[DFT (r2SCAN)] LiAlSi in F-43m: total magnetic moment per atom = 0.00 μB/atom
[DFT (r2SCAN)] tetragonal NiRh3As2 in P-4m2: total magnetic moment per atom = 0.00 μB/atom
[r²SCAN+U] rhombohedral CoAl3O6 in R-3: total magnetic moment per atom = 0.00 μB/atom
[DFT (r2SCAN)] tetragonal Ba3Pd8 in P-4m2: total magnetic moment per atom = 0.00 μB/atom
[DFT (r2SCAN)] orthorhombic BaZnOS in Cmcm: total magnetic moment per atom = 0.00 μB/atom
[DFT (r2SCAN)] TaCoNi2 in Ama2: total magnetic moment per atom = 0.00 μB/atom
[DFT (r2SCAN)] trigonal Y2GaBr in P-3m1 (remark: the magnetic order is undecided): total magnetic moment per atom = 0.14 μB/atom
[r²SCAN+rVV10] CsHf2TiTe2 in P4/mmm: total magnetic moment per atom = 0.00 μB/atom
[r²SCAN+rVV10] Li2SrSnS4 in I-42m: total magnetic moment per atom = 0.00 μB/atom
[DFT (r2SCAN)] Eu3O4Cl in I-4m2 (remark: the magnetic order is undecided): total magnetic moment per atom = 2.25 μB/atom
[DFT (r2SCAN)] Na2ZrTeO6 in P21/c: total magnetic moment per atom = 0.00 μB/atom
[DFT (r2SCAN)] MgPd2Ga2Sn in R3m: total magnetic moment per atom = 0.00 μB/atom
[r²SCAN+rVV10] tetragonal BaPdGe3 in I4mm: total magnetic moment per atom = 0.00 μB/atom
[DFT (r2SCAN)] cubic Cu3PaSe4 in P-43m: total magnetic moment per atom = 0.00 μB/atom
[DFT (r2SCAN)] Bi2MgTiO6 in R3: total magnetic moment per atom = 0.00 μB/atom
[DFT (r2SCAN)] hexagonal CsB4CN3 in P6_3/mmc: total magnetic moment per atom = 0.00 μB/atom
[r²SCAN+rVV10] hexagonal Ca2CuCd2P3 in P6_3/mmc: total magnetic moment per atom = 0.00 μB/atom
[DFT (r2SCAN)] orthorhombic Cs5GdO4 in Pbca (remark: the magnetic order is undecided): total magnetic moment per atom = 0.70 μB/atom
[DFT (r2SCAN)] tetragonal NaYTiO4 in P-42_1m: total magnetic moment per atom = 0.00 μB/atom
[r²SCAN+rVV10] trigonal TlHfSeS in P3m1: total magnetic moment per atom = 0.00 μB/atom
[DFT (r2SCAN)] CrB-type ZrPt: total magnetic moment per atom = 0.00 μB/atom
[r²SCAN+rVV10] AcAlF6 in R-3: total magnetic moment per atom = 0.00 μB/atom
[DFT (r2SCAN)] orthorhombic BaNiP in Cmce: total magnetic moment per atom = 0.00 μB/atom
[DFT (r2SCAN)] hexagonal ZrIrSn in P-62c: total magnetic moment per atom = 0.00 μB/atom
[DFT (r2SCAN)] trigonal Sc5Ga7O18 in P31m: total magnetic moment per atom = 0.00 μB/atom
[DFT (r2SCAN)] orthorhombic SiS2 in I2_12_12_1: total magnetic moment per atom = 0.00 μB/atom
[r²SCAN+rVV10] rhombohedral YCl in R-3m (remark: the magnetic order is undecided): total magnetic moment per atom = 0.42 μB/atom
[DFT (r2SCAN)] rhombohedral MgHfN2 in R-3m: total magnetic moment per atom = 0.00 μB/atom
[r²SCAN+rVV10] MnClF in R-3m: total magnetic moment per atom = 0.00 μB/atom
[DFT (r2SCAN)] rhombohedral SnMo6Se8 in R-3: total magnetic moment per atom = 0.00 μB/atom
[DFT (r2SCAN)] hexagonal HfPt5 in P-62m: total magnetic moment per atom = 0.00 μB/atom
[HSE06+D3] rhombohedral CaSiF6 in R-3: total magnetic moment per atom = 0.00 μB/atom